First-principles data

With HISS, we obtain for tetragonal K$_2$NaNbSe$_4$ (I$\bar{4}$2m, No. 121) a computed smallest direct gap of 2.711 eV.
With r2SCAN, we obtain for cubic AuSnTa$_6$ (Pm$\bar{3}$, No. 200) a V/N of 18.1 Å³ per atom.
With HISS, we obtain for Na$_{\mathrm{Ag}}$ in chalcopyrite AgGaSe$_2$ (1/10 substitution) a computed largest gap near E$_F$ of 2.030 eV and a computed energy gap between occupied and unoccupied states of 2.030 eV. Measurements on undoped AgGaSe2 (I-42d) find a band gap of 1.83 eV (direct).
With r2SCAN, we obtain for Ca$_{\mathrm{Ti}}$ in trigonal Si$_2$Ti (P3$_2$12, No. 153) (1/9 substitution) an a of 4.776 Å, a cell parameter along the c axis of 6.658 Å, an average bond length at the dopant site (10 nearest neighbors) of 2.844 Å and a relative change in volume per atom of 4.469 %.